DFT results

formula & space group & system & measured & theory & remark & surface energy γ [J/m^2] \\
\hline
LiMg5Sn5VN12 & Pc & (031) surface & - & r²SCAN & may be polar & 1.68 \\
(001) triclinic LaMg5Sb9Se9S11 surface & P1 & - & - & r²SCAN & - & 0.10 \\
1T-MoS2 & P-3m1 & (0001) surface & - & r²SCAN+rVV10 & - & 0.22 \\
(104) tetragonal CdZnSb3As surface & P41 & - & - & r²SCAN & may be polar & 0.44 \\
(111) orthorhombic NbCuGaAl surface & Pmmm & - & - & r²SCAN & - & 1.89 \\
B2 MnNi & Pm-3m & (211) surface & - & r²SCAN & - & 2.30 \\
KAl2GeAs & P2/m & (101) surface & - & r²SCAN+rVV10 & - & 0.60 \\
(110) cubic Sr2LaTa3O11 surface & Pn-3 & - & - & r²SCAN & - & 0.92 \\
(01-12) rhombohedral Zr surface & R-3m & - & Zr (α (hcp), P63/mmc): mean surface energy = 1.9 J/m² & r²SCAN+D4 & - & 1.78 \\
(010) triclinic Li3CaSbO5 surface & P-1 & - & - & r²SCAN & - & 0.75 \\
(011) orthorhombic BaIn2O4 surface & Pna21 & - & - & r²SCAN & - & 0.80 \\
(100) orthorhombic Cu2ZnSnSe2S2 surface & Fmm2 & - & - & r²SCAN & - & 0.44 \\
(10-14) trigonal Y3NiRh2 surface & P-3m1 & spin polarisation off & - & r²SCAN & - & 1.39 \\
(100) tetragonal Pd2CuGa surface & I4/mmm & - & - & GGA-PBEsol & - & 1.69 \\
(0001) hexagonal Si5C2N4 surface & P63cm & - & - & r²SCAN & may be polar & 3.44 \\
(011) orthorhombic TaMoNiB2 surface & Imm2 & spin polarisation off & - & r²SCAN & - & 3.55 \\